Computed values

Compound  Space group  System  Method  Change in volume [%]
rhombohedral CsOsBr6  R-3m, rhombohedral  under 4 GPa pressure  DFT-HSE06  -20.76
trigonal In5GaSb6  P3m1, trigonal  under 4 GPa pressure  DFT-r2SCAN  -7.295
trigonal SiBi4Te7  P-3m1, trigonal  under 2 GPa pressure  r²SCAN+rVV10  -5.184
rhombohedral Bi3SbSeTe5  R3m, rhombohedral  under 0.5 GPa pressure  HSE06+D3  -1.753
triclinic In7N3Sb2As2  P1, triclinic  under 2 GPa pressure  DFT-r2SCAN  -2.514
hexagonal BeSe  P63/mmc, hexagonal  under 6 GPa pressure  DFT-HSE06  -5.438
rhombohedral Fe2CoPd3Ni2  R3m, rhombohedral  under 3 GPa pressure  DFT-r2SCAN  -1.538
hexagonal Zr6CrAs2  P-62m, hexagonal  under 15 GPa pressure  DFT-r2SCAN  -9.478
CaRuC  P4/nmm  at 3 GPa  DFT-r2SCAN  -5.083
rhombohedral BaNiCl6  R-3m, rhombohedral  under 4 GPa pressure  DFT-r2SCAN  -10.18
trigonal NaCuCdS2  P3m1, trigonal  under 1.5 GPa pressure  DFT-HSE06  -3.048
rhombohedral C6F15P  R-3, rhombohedral  under 1.5 GPa pressure  HSE06+D3  -9.116
tetragonal Cr2Co3  I4/mmm, tetragonal  under 20 GPa pressure  DFT-PBEsol  -5.946
rhombohedral H6VO3F3  R3m, rhombohedral  under 6 GPa pressure  DFT-PBEsol  -15.93
rhombohedral Mg2SnHg2S5  R3m, rhombohedral  under 4 GPa pressure  DFT-r2SCAN  -4.733
hexagonal GeSe  P63/mmc, hexagonal  under 1 GPa pressure  DFT-r2SCAN  -1.623